Compound, Symmetry, System, Functional, Calculated band gap [eV]
Ba5Sr4Mg, P4/mmm, "(110) surface, 6.1 Å film", r2SCAN meta-GGA, 0.00
Co5Fe, "P4/mmm, no. 123", "(101) surface, 14.3 Å film", HSE06 hybrid DFT, 0.00
Pb4SnSe2Te3, I4mm, "(100) surface, 4.4 Å film", HSEsol, 1.73
SiCN2, "Pmn2_1, no. 31", -, vdW-DF3-opt1, 1.59
Pt4Cu5Al, P-1, "(100) surface, 8.4 Å film", HSEsol, 0.00
Ba3MgGe2, Ibam, "(010) surface, 7.7 Å film", HSE06 hybrid DFT, 0.26
CsGeSbBr6, "P312, no. 149", "(11-20) surface, 3.6 Å film", HSEsol, 2.95
MnCrSe4, "P2/m, no. 10", "two-dimensional structure, 1 layer", HSE06 hybrid DFT, 0.00
Pt8Ti, -, "thin film exposing the (100) face, about 8 Å thick", HSE06 hybrid DFT, 0.00
ZnInScSe3, "P2_1/m, no. 11", "(100) surface, 14.6 Å film", HSE06 hybrid DFT, 1.78
Pt2Pd3Cu, P4/mmm, -, HSE12s, 0.00
Mg4NbRh5, P4/mmm, -, HSE06 hybrid DFT, 0.00
YPd2Au8, -, "(100) film, about 7 Å thick (on the ordered crystal's own axes), with Cu for the outermost Au", r2SCAN meta-GGA, 0.00
Pb5S3Te2, R-3m, "(010) surface, 8.7 Å film", HSE06 hybrid DFT, 1.65
ordered Cs0.5Rb0.5InO, "P1, no. 1", -, RS-DDH, 1.60
CaHfS3, Pnma, "(100) surface, 7.0 Å film", DFT (PBEsol), 1.88